TiHfS₄ [Cmmm] / PET-OMAD-S (machine-learned potential) / atomic volume 20.5 Å³/atom
chalcopyrite MgGeAs₂ / DFT (PBE) / electron effective mass m* 0.05 mₑ
Ta₄MoWCo₂ [P4/mmm], 1:1 superlattice / revTPSS / density of states N(E) averaged over approximately EF ± 0.4 eV 0.604 states/eV per atom / spin polarization around the Fermi energy 38.06 % / highest spin moment of any atom 1.187 Bohr magnetons
Co₄Mn₂TiSb [P4/mmm], 1:1 superlattice / DFT (PBEsol) / net magnetic moment μ 1.37 Bohr magnetons per atom
Ga₂SeS, atomically thin sheet / HSE06 hybrid DFT / computed band gap 3.17 eV
WVSe₂Te₂ [P3m1] / r2SCAN meta-GGA / density of states N(E) averaged over approximately EF ± 0.4 eV 0.218 states/eV per atom / spin polarization around the Fermi energy -12.76 % / highest spin moment of any atom 1.079 Bohr magnetons
NiFe [P6̄m2] / SevenNet-l3i5 (machine-learned potential) / ΔHf -0.04 eV per atom
InGa₂P₃ [P3m1] / r2SCAN+D3(BJ) / computed band gap 1.49 eV
WMoCo₆ [P6̄m2] / r2SCAN meta-GGA / net magnetic moment μ 0.48 Bohr magnetons per atom
Ti2AlN [P63/mmc] / DFT-LDA / density of states N(E) averaged over approximately EF ± 0.4 eV 0.459 states/eV per atom
Al2NP [P3m1] / DFT (PBE) / computed band gap 0.00 eV
CdCl2, sheet / PET-OMat-S+D3(BJ) (machine-learned potential) / ΔHf -1.30 eV per atom
cubic LaTiO₃ / DFT (PBE) / ΔHf -3.17 eV per atom
defect chalcopyrite CdAl₂S₄ [I4̄] / DFT (PBEsol) (remark: doubtful: it includes the strain energy of another functional's geometry) / ΔHf -0.99 eV per atom
PbSnSSe [R3m] / optB88-vdW / ΔHf -0.59 eV per atom
ZrTiCl8 [P2], 1 + 1 superlattice / vdW-DF-cx (remark: doubtful: it includes the strain energy of another functional's geometry) / ΔHf -1.84 eV per atom
HfS₂, atomically thin sheet, bilayer, parallel stacking, S over Hf / DFT-LDA / bilayer E_bind per unit area 0.148 J/m²
Ge₄SSe₂Te [Pm] / rev-vdW-DF2 / ΔHf -0.22 eV per atom
ScGaO₃ [R3c] / DFT (PBEsol) / electron effective mass m* 0.48 mₑ
CsLaHfZrO₆ [Amm2], 2:2 superlattice / r2SCAN meta-GGA / hole effective mass mh* harmonically averaged over directions 1.431 mₑ
B₂CTe, atomically thin sheet / r2SCAN meta-GGA (remark: doubtful: it includes the strain energy of another functional's geometry) / ΔHf 0.78 eV per atom
MoVS₂Te₂ [P3m1] / LAK (remark: doubtful: it includes the strain energy of another functional's geometry) / ΔHf -0.54 eV per atom
InGaSSe, atomically thin sheet, bilayer, parallel stacking, S over Se / PBE+D3(BJ) (remark: doubtful) / electron affinity 4.01 eV
AgAuTl₂O₄ [P6̄m2] / SevenNet-0 (machine-learned potential) / Voigt–Reuss–Hill shear modulus 16.17 GPa / Hill-averaged Young's modulus 45.72 GPa / single-crystal elastic constant C11 105.0 GPa / single-crystal elastic constant C12 60.36 GPa / single-crystal elastic constant C13 76.91 GPa / single-crystal elastic constant C33 210.8 GPa
CoPt₂Cu₃ [P3m1] / WC (remark: doubtful: it includes the strain energy of another functional's geometry) / ΔHf -0.02 eV per atom
BP, atomically thin sheet, bilayer, parallel stacking, B over B / rev-vdW-DF2 / IP 4.98 eV
Bi₂Se₃, atomically thin sheet, untwisted bilayer, Se over a subsurface Se site of the other layer / PBE+D3 / bilayer E_bind per unit area 0.329 J/m²
Al₂VSbO₈ [P3m1], 1:1 superlattice / MS2 (remark: doubtful: it includes the strain energy of another functional's geometry) / ΔHf -2.35 eV per atom
NbSe₂, atomically thin sheet, bilayer, one layer rotated by 180°, Se directly above Se / r2SCAN meta-GGA / density of states N(E) averaged over approximately EF ± 0.2 eV 0.866 states/eV per atom
ZrSSe, atomically thin sheet / optB88-vdW (remark: doubtful) / IP 6.05 eV
MoSe₂, atomically thin sheet, bilayer, one layer rotated by 180°, Se directly above Se / MACE-MPA-0+D3(BJ) (machine-learned potential) / bilayer E_bind per unit area 0.312 J/m²
ThAg₂ [P6/mmm] / DFT (PBEsol) / computed band gap 0.00 eV